Simulation summary

| Compound | Symmetry | Theory | Result |
|---|---|---|---|
| CoPO4 | Pca21 | HSE06 | calculated smallest valence-to-conduction band separation at the same k-point 3.04 eV |
| Ca5Sb2As2 | Cmce | r2SCAN+rVV10 | second-order elastic constant C44 20.1 GPa; second-order elastic constant C55 34.5 GPa; second-order elastic constant C66 10.2 GPa |
| Hf3NiC | Cmcm | r2SCAN | optical dielectric constant (real part, 633 nm) -4.2; imaginary permittivity ε″ at 633 nm 19 |
| Ba2Sr(AsO4)2 | R-3m | r2SCAN | conduction-band effective mass 0.44 m_e |
| SrRhIr | Imma | r2SCAN | ρλ figure of merit along the worst transport axis 16.6 ×10⁻¹⁶ Ω m² |
| Sr4CaMg5 | P4/mmm | r2SCAN | average volume per atom 35.8 Å3/atom |
| Ir2AuSn4 | R-3m | r2SCAN | nearest-neighbour bond length d(Ir–Sn) 2.67 angstrom; nearest-neighbour bond length d(Ir–Au) 2.77 angstrom |
| C16H34N6O4S2 | P-1 | r2SCAN+rVV10 shifted to the HSE06 gap | long-wavelength limit of the optical refractive index n∞ 1.71; high-frequency dielectric constant ε∞ 2.92; real part of the complex refractive index at 589 nm 1.75; zero-frequency electronic birefringence Δn(0) 0.276; optical anisotropy Δn (589 nm) 0.326; Abbe number 25 |
| Ti3Ni2Rh | P4/mmm | r2SCAN | ρλ figure of merit along the worst transport axis 48.2 ×10⁻¹⁶ Ω m²; degree of transport spin polarisation -7 % |
| Sr2MgRhO6 | I4/m | r2SCAN | me* (DOS) 1.2 m_e; NC (300 K) 3.4e+19 cm^-3; E(next same-spin CB) − E(lowest CB) 0.51 eV; valence-band hole effective mass 4.1 m_e; effective hole mass for density of states calculations 7.2 m_e; effective density of states in the valence band at 300 K 4.8e+20 cm^-3 |
| YMoN3 | Pmc21 | r2SCAN | VB1–VB2 splitting 0.77 eV |
| Cu3Sn | R-3m | r2SCAN | imaginary dielectric function ε2 (interband only) at 3 eV 10; imaginary dielectric function ε2 (interband only) at 5 eV 6.7 |